{"formula": "diffusion of the F interstitial or interstitialcy along the Σ7 (21-30) twin boundary in WC-type TaN", "xc": "r²SCAN", "remark": "not checked against measurements", "barrier height for diffusive migration along [0001] [eV]": 1.94, "barrier height for diffusive migration along [4-510] [eV]": 3.94, "lowest-direction migration energy relative to bulk [eV]": -1.91, "migration barrier in the easiest direction minus the bulk's, plus the segregation energy [eV]": -6.04}
{"formula": "Al2O3 on (0001)-oriented SiC (4H polytype)", "case": "O atom (bonded to 3 Al at 1.78 to 1.89 Å; 3.2 Å from the defect's centre; 2.8 Å into the amorphous Al2O3 from the interface at the Si face (0001) of 4H-SiC) at an O vacancy (charge 0; 2.9 Å into the amorphous Al2O3 from the interface at the Si face (0001) of 4H-SiC) in a stack", "xc": "r2SCAN ΔSCF on HSE06 geometries", "remark": "atoms' shifts narrowly missed their lab check; one small model of the interface", "O 1s BE shift (reference: mean peak position inside the amorphous Al2O3, defect absent) [eV]": -0.83}
{"formula": "cubic GaAs", "case": "As_Ga–V_Ga pair, charge -2, spin 1/2, about Cs symmetry, nucleus: Ga with 4 As at 2.45 to 2.46 Å, 6.11 Å from the atom with the most spin, mean of 2 alike", "xc": "r2SCAN on HSE06 geometries", "spin-up minus spin-down electron count in the atom's Voronoi cell [electrons]": 0.009}
{"formula": "Si-N hydrolysis step in acidic wet etching of SiCN (modeled by the Si(OH)3-N(CH3)SiH3 cluster) with aqueous H3O⁺", "case": "3 further explicit waters, etchant at 1 mol/L, associative path", "xc": "PBE0-D3(BJ)/SMD//B3LYP-D4", "remark": "this method missed its lab check; ωB97M-V's Si-N barriers are far below those from measured etch rates", "Gibbs energy of activation at 25 °C taken as the largest increase from the reactants or any preceding minimum [kJ/mol]": 34.7, "log10 of the per-bond transition state theory rate in s⁻¹ at 25 °C in 1 M etchant": 6.7}